DFT results

Task: estimate the WC result for Co3Mo in P-6m2.
Answer: net moment 0.92 μB/atom

Q: What does DFT-LDA give for AlFe4Hf in F-43m (tetrahedral magnetic structure)?
A: The net moment is 0.00 μB/atom.

Q: What does vdW-DF give for AgNi3Fe in Cmcm?
A: The net moment is 0.92 μB/atom.

Q: What does hybrid DFT (HSE06) give for TbNaO2 in C2/m (P2/m ordering, 50% unlike pairs)?
A: The net moment is 1.50 μB/atom.